{"formula": "BaSrZr₂O₆", "sg": "#225", "xc": "PBE", "remark": "doubtful", "orientationally averaged effective hole mass (harmonic average) [m_e]": 1.250}
{"formula": "Mg2Cd3Te5", "sg": "R3m", "case": "-1% uniaxial strain along [0001]", "xc": "r2SCAN", "orientationally averaged effective hole mass (harmonic average) [m_e]": 0.312, "total energy per atom referenced to zero strain [meV per atom]": 0.611, "uniaxial stress σ (positive in tension) [GPa]": -0.499}
{"formula": "wurtzite GaAs", "sg": "#186", "case": "ε = -2.25% along [112̄0], all other strain components zero", "xc": "LDA", "orientationally averaged effective hole mass (harmonic average) [m_e]": 0.090, "total energy per atom referenced to zero strain [meV per atom]": 5.222, "uniaxial stress σ (positive in tension) [GPa]": -3.354, "experiment": "unstrained GaAs (zincblende, F-43m): hole mass = 0.45 m_e"}
{"formula": "B₆AlSb₇", "sg": "#8", "xc": "PBE", "remark": "doubtful: the gap is so narrow that the bands may be inverted", "orientationally averaged effective hole mass (harmonic average) [m_e]": 0.217}
{"formula": "InGa₂Al₅N₈", "sg": "#111", "xc": "PBE", "remark": "doubtful", "orientationally averaged effective hole mass (harmonic average) [m_e]": 0.556}
{"formula": "GeSiO4", "sg": "P63", "xc": "PBEsol", "orientationally averaged effective hole mass (harmonic average) [m_e]": 2.105}
{"formula": "Mg₃Zn₅S₄Se₄", "sg": "#6", "case": "uniaxial [010] strain of -1.5%", "xc": "PBE+D3", "orientationally averaged effective hole mass (harmonic average) [m_e]": 0.398}
{"formula": "TiSnS₂Se₂", "sg": "#156", "xc": "r2SCAN+rVV10", "remark": "doubtful: the gap is so narrow that the bands may be inverted", "orientationally averaged effective hole mass (harmonic average) [m_e]": 0.196}
{"formula": "baddeleyite TiO₂", "xc": "SCAN", "remark": "doubtful", "orientationally averaged effective hole mass (harmonic average) [m_e]": 2.429, "experiment": "TiO2 (anatase, I41/amd): hole mass = 0.8 m_e"}
{"formula": "YInGa₂O₆", "sg": "#164", "case": "biaxial ε∥ = -3%, (0001) plane", "xc": "PBEsol", "orientationally averaged effective hole mass (harmonic average) [m_e]": 1.937, "total energy per atom referenced to zero strain [meV per atom]": 18.46, "average in-plane normal stress (+ tensile, − compressive) [GPa]": -8.620}
{"formula": "ScPb₂NbO₆", "sg": "#25", "case": "ε = +1.6% along [010], all other strain components zero", "xc": "LDA", "remark": "doubtful", "orientationally averaged effective hole mass (harmonic average) [m_e]": 0.503}
{"formula": "ordered Mg₀.₅Zn₀.₅Se", "sg": "#166", "case": "uniaxial [0001] strain of -2%", "xc": "WC", "remark": "doubtful: the gap is so narrow that the bands may be inverted", "orientationally averaged effective hole mass (harmonic average) [m_e]": 0.543}
{"formula": "ordered Ga₀.₇₅Al₀.₂₅N", "sg": "#6", "xc": "PBE+D3", "orientationally averaged effective hole mass (harmonic average) [m_e]": 0.478}
{"formula": "NaLiAl₂O₄", "sg": "#7", "case": "biaxial ε∥ = -2%, (100) plane", "xc": "WC", "orientationally averaged effective hole mass (harmonic average) [m_e]": 3.008}
{"formula": "GeSi2N4", "sg": "Pm", "xc": "PBEsol", "orientationally averaged effective hole mass (harmonic average) [m_e]": 1.110}
{"formula": "In₂ScGa₂AlN₆", "sg": "#8", "xc": "PBEsol", "orientationally averaged effective hole mass (harmonic average) [m_e]": 1.170}
{"formula": "WMoSSe₃", "sg": "#156", "case": "uniaxial [112̄0] strain of +2%", "xc": "GFN1-xTB (tight binding)", "orientationally averaged effective hole mass (harmonic average) [m_e]": 0.674, "total energy per atom referenced to zero strain [meV per atom]": 3.385, "uniaxial stress σ (positive in tension) [GPa]": 2.825}
{"formula": "GeSi3O8", "sg": "C2/m", "case": "+1.5% biaxial strain in the (010) plane", "xc": "PBE", "orientationally averaged effective hole mass (harmonic average) [m_e]": 1.377}
{"formula": "La₄LuSc₃O₁₂", "sg": "#2", "case": "uniaxial [001] strain of +2%", "xc": "PBEsol", "remark": "doubtful", "orientationally averaged effective hole mass (harmonic average) [m_e]": 1.104}
{"formula": "SnZnSSe", "sg": "#187", "xc": "rev-vdW-DF2", "orientationally averaged effective hole mass (harmonic average) [m_e]": 1.047}
{"formula": "CdI₂", "case": "atomically thin sheet, isotropic in-plane strain of -2%", "xc": "r2SCAN", "remark": "doubtful", "orientationally averaged effective hole mass (harmonic average) [m_e]": 0.716}
{"formula": "rock-salt RbI", "xc": "PBE+D3(BJ)", "orientationally averaged effective hole mass (harmonic average) [m_e]": 1.112}
{"formula": "ordered Na₂S₀.₅Se₀.₅", "sg": "#123", "case": "biaxial ε∥ = -2%, (001) plane", "xc": "r2SCAN+D3(BJ)", "remark": "doubtful", "orientationally averaged effective hole mass (harmonic average) [m_e]": 1.656}
{"formula": "LaGaO3", "sg": "Pm-3m", "xc": "PBEsol", "remark": "doubtful", "orientationally averaged effective hole mass (harmonic average) [m_e]": 0.977}
{"formula": "Rb₃NbO₈", "sg": "#121", "case": "biaxial ε∥ = -0.5%, (100) plane", "xc": "revTPSS", "remark": "doubtful", "orientationally averaged effective hole mass (harmonic average) [m_e]": 4.332}
{"formula": "ordered Sn₀.₂₅Ge₀.₇₅Se", "sg": "#6", "xc": "rSCAN", "orientationally averaged effective hole mass (harmonic average) [m_e]": 0.350}
{"formula": "CdZn₂SeTe₂", "sg": "#8", "xc": "vdW-DF2", "orientationally averaged effective hole mass (harmonic average) [m_e]": 0.152}
{"formula": "tetragonal ZnF₂", "case": "uniaxial [001] strain of +3%", "xc": "r2SCAN", "remark": "doubtful", "orientationally averaged effective hole mass (harmonic average) [m_e]": 1.698}
{"formula": "PbS₂O₅", "sg": "#14", "case": "biaxial ε∥ = +3%, (001) plane", "xc": "TPSS", "orientationally averaged effective hole mass (harmonic average) [m_e]": 1.747}
{"formula": "ordered In₀.₅Ga₀.₅N", "sg": "#8", "xc": "GLLB-SC", "orientationally averaged effective hole mass (harmonic average) [m_e]": 0.253}
{"formula": "Hf2ZrSnO8", "sg": "P1", "case": "+2.4% uniaxial strain along [001], other dimensions held", "xc": "vdW-DF-C09", "remark": "doubtful", "orientationally averaged effective hole mass (harmonic average) [m_e]": 2.721}
{"formula": "wurtzite GaP", "sg": "#186", "case": "biaxial ε∥ = -1.5%, (0001) plane", "xc": "PBE+D4", "orientationally averaged effective hole mass (harmonic average) [m_e]": 0.275, "total energy per atom referenced to zero strain [meV per atom]": 6.174, "average in-plane normal stress (+ tensile, − compressive) [GPa]": -3.219, "experiment": "unstrained GaP (cubic, F-43m): hole mass = 0.6 m_e"}